Task: estimate the PBEsol on HSE06 geometries result for a Ta–Ca defect pair (Ta_{Hf}–Ca_{Hf}) in monoclinic HfO2 (charge 0, spin 1/2, about C1 symmetry, nucleus: Hf with 7 O at 2.03 to 2.23 Å, 3.2 Å from the atom with the most spin) (remark: this charge is never the stable one; the isotropic part lacks core polarization).
Answer: isotropic ¹⁷⁷Hf hyperfine coupling a -6.38 MHz and axial ¹⁷⁷Hf hyperfine coupling b (A∥ = a + 2b) -0.22 MHz

Q: What does DD-PBE0 on HSE06 geometries give for an Y–Sr defect pair (Y_{Hf}–Sr_{Hf}) in ordered Hf0.5Zr0.5O2 in Pc, monoclinic (polar orthorhombic phase, Hf and Zr in alternate (001) planes, charge 0, spin 1/2, about C1 symmetry, nucleus: Hf with 7 O at 1.96 to 2.25 Å, 3.14 Å from the atom with the most spin) (remark: a lower, rearranged state exists; the isotropic part lacks core polarization)?
A: The isotropic ¹⁷⁷Hf hyperfine coupling a is -5.32 MHz and the axial ¹⁷⁷Hf hyperfine coupling b (A∥ = a + 2b) is -0.14 MHz.

Task: estimate the PBEsol on HSE06 geometries result for a vacancy–P defect pair (V_{Hf}–P_{Si}) in hafnon (HfSiO4) (charge 0, spin 1/2, about C1 symmetry, nucleus: Hf with 8 O at 1.97 to 2.36 Å, 2.36 Å from the atom with the most spin) (remark: this charge is never the stable one; the isotropic part lacks core polarization).
Answer: isotropic ¹⁷⁷Hf hyperfine coupling a -10.5 MHz and axial ¹⁷⁷Hf hyperfine coupling b (A∥ = a + 2b) -0.47 MHz

Q: What does PBEsol on HSE06 geometries give for a vacancy–Hf defect pair (V_{La}–Hf_{La}) in hexagonal La2O3 in P-3m1, trigonal (charge -1, spin 1/2, about C1 symmetry, nucleus: Hf with 6 O at 2.07 to 2.15 Å, part of the defect, 3.37 Å from the atom with the most spin) (remark: this charge is never the stable one; not fully relaxed; the isotropic part lacks core polarization)?
A: The isotropic ¹⁷⁷Hf hyperfine coupling a is -12.3 MHz and the axial ¹⁷⁷Hf hyperfine coupling b (A∥ = a + 2b) is 0.87 MHz.